Simulation summary

Cu (space group Fm-3m), randomly placed Re atoms on Cu sites, 12.0 per 100 lattice sites
functional: PBEsol
typical nearest-neighbour Re–Re separation: 2.45 angstrom
typical interatomic distance from rhenium to the closest copper atom: 2.55 angstrom
typical nearest-neighbour Cu–Cu separation: 2.50 angstrom